YScInN3 (I4mm), neutral V_Sc defect, 30-atom cell, chemical potentials of the pure elements by vdW-DF-cx (remark: doubtful: it includes the strain energy of another functional's geometry) → formation energy 9.24 eV
LiHS (Pmc2_1), neutral Li_i defect, 24-atom cell, chemical potentials of the pure elements by r2SCAN → formation energy 0.79 eV
diamond cubic Si (Fd-3m), neutral V_Si defect, 54-atom cell, chemical potentials of the pure elements by SevenNet-l3i5 (machine-learned potential) → formation energy 2.24 eV; vs lab value: Si (Fd-3m): vacancy formation energy 3.6 eV (error 0.5 eV)
ordered InSb0.25P0.75 (P-43m), neutral V_In defect, 32-atom cell, chemical potentials of the pure elements by PBE (remark: doubtful: it includes the strain energy of another functional's geometry) → formation energy 1.85 eV
AlF3 (Pm-3m), neutral F vacancy, 32-atom cell, F-rich by SevenNet-l3i5 (machine-learned potential) → formation energy 6.42 eV
Ti3HfCN3 (R3m), neutral V_Hf defect, biaxially strained by +4.5% in the (0001) plane, supercell of 32 atoms, pure-element chemical potentials by r2SCAN → formation energy 3.20 eV
ordered Cd0.5Zn0.5Te (R3m), neutral V_Zn defect, 28-atom cell, chemical potentials of the pure elements by PET-OMat-S (machine-learned potential) → formation energy 2.18 eV
In2NAs (R3m), neutral H_i defect, biaxially strained by -2% in the (0001) plane (ordered-cell indices), supercell of 28 atoms, chemical potentials of the pure elements by PBE+D3 (remark: doubtful: it includes the strain energy of another functional's geometry) → formation energy -0.12 eV
NaAgTe (P4/nmm), neutral Te_i defect, 24-atom cell, chemical potentials of the pure elements by r2SCAN (remark: doubtful: it includes the strain energy of another functional's geometry) → formation energy 1.62 eV
TaNbP2O10 (P4mm), neutral V_O defect (site 3 of 4), 28-atom cell, chemical potentials of the pure elements by PBEsol (remark: doubtful: it includes the strain energy of another functional's geometry) → formation energy 6.87 eV
spinel ZnGa2O4 (Fd-3m), neutral O interstitial, 28-atom cell, from the pure elements by MACE-MPA-0 (machine-learned potential) → formation energy 2.23 eV
TiMo2TaS8 (Pmm2), neutral S_Mo defect (site 1 of 2), 24-atom cell, chemical potentials of the pure elements by PET-OMat-S (machine-learned potential) (remark: doubtful: it includes the strain energy of another functional's geometry) → formation energy 4.49 eV
Ta6CN2 (P-31m), neutral V_N defect, 27-atom cell, chemical potentials of the pure elements by r2SCAN (remark: doubtful: it includes the strain energy of another functional's geometry) → formation energy 3.74 eV
Cd3ZnS2Te2 (Cmm2), neutral Cd-on-Te antisite, 32-atom cell, from the pure elements by PET-OMat-S (machine-learned potential) → formation energy 1.97 eV
ordered In1.5Al0.5O3 (R3), neutral V_In defect (site 2 of 3), 40-atom cell, chemical potentials of the pure elements by PBEsol → formation energy 8.32 eV
Pb2SnS2Se (P3m1), neutral S_Pb defect (next to 3 S and 3 Se), 24-atom cell, chemical potentials of the pure elements by PBE → formation energy 2.24 eV